Calculated properties

Calculations on Ti4CuAg (space group P4/mmm) with r2SCAN yield a ΔEf of -0.08 eV per atom.

Calculations on Y2MoMnSi2C (space group No. 8) with r2SCAN yield a ΔEf of -0.64 eV per atom.

With r2SCAN+rVV10, we obtain for C10H7ClN2 (space group No. 14) a distance between the nearest hydrogen and nitrogen atoms of 1.02 Å, a distance between the nearest carbon and hydrogen atoms of 1.08 Å, a distance between the nearest carbon and nitrogen atoms of 1.15 Å, a nearest-neighbour spacing d(C–C) of 1.37 Å and a distance between the nearest carbon and chlorine atoms of 1.75 Å.

With r2SCAN, we obtain for Nb3Au (space group No. 123) an imaginary part of the interband dielectric function at 3 eV of 17 and an imaginary part of the interband dielectric function at 5 eV of 12.

With HSE06, we obtain for BeNH (beryllium imide) (space group No. 129) a theoretical direct gap Eg^dir of 4.65 eV and a theoretical band gap including spin-orbit coupling of 4.65 eV.

With r2SCAN+rVV10, we obtain for BaCdGeSe4 (space group Ama2) a conduction-band effective mass along a of 0.45 m_e, an electron mass parallel to the c-axis of 0.48 m_e and an electron effective mass me* along the b direction of 0.52 m_e.

With r2SCAN, we obtain for Sr3Au3Zn8 (space group No. 12) a hyperbolic window width of 0.00 eV and an avg. Im ε_inter for λ from 800 to 2500 nm of 49.

Calculations on La5PdTe4 (space group I4/mmm) with r2SCAN+rVV10 yield an imaginary part of the interband dielectric function at 0.5 eV of 60, an imaginary part of the interband dielectric function at 0.75 eV of 21, an imaginary part of the interband dielectric function at 1 eV of 11, an imaginary part of the interband dielectric function at 1.25 eV of 7.8, an imaginary part of the interband dielectric function at 1.5 eV of 5.1 and an imaginary part of the interband dielectric function at 2 eV of 4.5.

With r2SCAN+rVV10, we obtain for PbLa4Se3 (space group No. 139) a theoretical band gap including spin-orbit coupling of 0.00 eV.

With r2SCAN, we obtain for PbMg(CO3)2 (space group R-3) a ⟨V_Bader⟩(Pb) of 21.0 Å3, a ⟨V_Bader⟩(Mg) of 4.6 Å3, a ⟨V_Bader⟩(C) of 3.1 Å3 and a ⟨V_Bader⟩(O) of 14.1 Å3.

Calculations on Mg2ScPN4 (space group Pmn21) with r2SCAN yield a dE_g/dP of 13.7 meV/GPa, a theoretical band gap volume deformation potential of -2.09 eV, a theoretical aV (lowest direct gap) of -2.16 eV and a B of 152 GPa.

With r2SCAN+rVV10, we obtain for FrK3I4 (space group No. 13) an average Bader charge of Fr of 0.80 e, an average Bader charge of K of 0.84 e and an average Bader charge of I of -0.83 e.

Calculations on Sc3Zr5N8 (space group No. 166) with r2SCAN yield an elastic stiffness C11 of 470 GPa, an elastic stiffness C12 of 124 GPa, an elastic stiffness C13 of 138 GPa, an elastic stiffness C33 of 456 GPa, an elastic stiffness C44 of 183 GPa and an elastic stiffness C14 of -15.4 GPa.

With r2SCAN, we obtain for La8In3Sn (space group No. 59) a mean atomic volume of 33.0 Å3/atom.

With r2SCAN, we obtain for Ti2GaGe (space group No. 11) an ε′(633 nm) of 3.4 and an imaginary part of the dielectric function at 633 nm of 18.

Calculations on Ti3TaS8 (space group No. 166) with r2SCAN+rVV10 yield an elastic stiffness C11 of 159 GPa, an elastic stiffness C12 of 33.1 GPa, an elastic stiffness C13 of 10.8 GPa, an elastic stiffness C33 of 41.8 GPa, an elastic stiffness C44 of 5.6 GPa and an elastic stiffness C14 of 0.8 GPa.

Calculations on La2SnSi2 (space group No. 127) with r2SCAN yield a Vzz at the Si nucleus of -3.61 ×10²¹ V/m² and a Si quadrupolar asymmetry parameter ηQ of 0.56.

Calculations on MgMn2Au4Al (space group No. 123) with r2SCAN yield a magnitude of the Al quadrupole coupling constant of 0.976 MHz and a highest pure quadrupole resonance frequency of aluminum of 0.293 MHz.

Calculations on Rb2TbGaSi4O12 (space group C2/c) with r2SCAN shifted to the HSE06 gap yield a n∞ of 1.58, an optical permittivity ε_opt of 2.50, a refractive index at 589 nm of 1.59, an optical anisotropy Δn in the long-wavelength limit of 0.009, a Δn(589 nm) of 0.010 and an Abbe number (νd) of 69.

With r2SCAN+U, we obtain for BaCoO3 (barium cobaltite) (space group No. 63) a mh* (∥ c) of 5.6 m_e, an effective hole mass parallel to b of 10 m_e and a mh* along a of 31 m_e.

Calculations on Li4Cu3Cr3Te2O16 (space group No. 1) with r2SCAN+U yield a 3d-projected electron count per Cu site in the occupied bands of 9.2, a centroid of the occupied Cu 3d PDOS (E_VBM = 0) of -3.76 eV, a 3d-projected electron count per Cr site in the occupied bands of 4.0, a centroid of the occupied Cr 3d PDOS (E_VBM = 0) of -2.74 eV, a 5s-projected electron count per Te site in the occupied bands of 0.7 and a centroid of the occupied Te 5s PDOS (E_VBM = 0) of -10.69 eV.

With r2SCAN+rVV10, we obtain for K6EuI8 (space group Fm-3m) a μ_0M_s of 0.12 T.

With r2SCAN, we obtain for ScNi2Al5 (space group No. 139) an average Bader charge of Sc of 1.28 e, an average Bader charge of Ni of -2.35 e and an average Bader charge of Al of 0.68 e.

With r2SCAN, we obtain for BaLaAu3 (space group No. 63) an unscreened Drude plasma energy of 3.36 eV, a minimum unscreened plasma energy over polarizations of 2.48 eV, a lowest volume plasmon energy Ep of 10.97 eV, a quasi-static Q_LSPR (−ε1/ε2) at 633 nm of 0.20, a solar energy absorption of an opaque layer of 45 % and a visible light transmittance of a 10 nm film of 41 %.

Calculations on CuZn2(PO4)2 (space group No. 2) with r2SCAN yield a B0 of 97 GPa.

With r2SCAN+rVV10, we obtain for OsF5 (space group P21/c) a ⟨V_Bader⟩(Os) of 10.6 Å3 and a ⟨V_Bader⟩(F) of 13.4 Å3.

With r2SCAN, we obtain for BaNi2Bi2 (space group No. 12) an ε′(633 nm) of 1.5 and an imaginary part of the dielectric function at 633 nm of 9.6.

With r2SCAN+U shifted to the HSE06 gap, we obtain for MgFeF4 (space group No. 15) a n∞ of 1.48, an optical permittivity ε_opt of 2.18, a refractive index at 589 nm of 1.49, an optical anisotropy Δn in the long-wavelength limit of 0.007, a Δn(589 nm) of 0.008 and an Abbe number (νd) of 81.

Calculations on Ca2Ge2Si (space group C2/m) with r2SCAN yield a 4s-projected electron count per Ge site in the occupied bands of 1.5, a centre of gravity of the occupied Ge 4s states with respect to the Fermi energy of -8.68 eV, a 4p-projected electron count per Ge site in the occupied bands of 3.4, a centre of gravity of the occupied Ge 4p states with respect to the Fermi energy of -2.90 eV, a 3p-projected electron count per Si site in the occupied bands of 3.2 and a centre of gravity of the occupied Si 3p states with respect to the Fermi energy of -3.32 eV.

Calculations on CsYMnI6 (space group No. 149) with r2SCAN+U+rVV10 yield an effective DOS Nv (T = 300 K) of 2.4e+20 cm^-3, a splitting between the top valence band and the next same-spin band of 0.00 eV and a magnitude of the VBM offset between spin channels of 0.27 eV.

With r2SCAN+U, we obtain for RbCrMo2O8 (space group No. 164) a Vzz at the Rb nucleus of -4.44 ×10²¹ V/m², a Rb quadrupolar asymmetry parameter ηQ of 0.00, a magnitude of the Rb quadrupole coupling constant of 14.3 MHz, a highest pure quadrupole resonance frequency of rubidium of 7.17 MHz, a Vzz at the Cr nucleus of -0.24 ×10²¹ V/m² and a Cr quadrupolar asymmetry parameter ηQ of 0.24.

Calculations on BiHgInS4 (space group No. 74) with r2SCAN yield a r2SCAN Eg w/o SOC of 0.60 eV.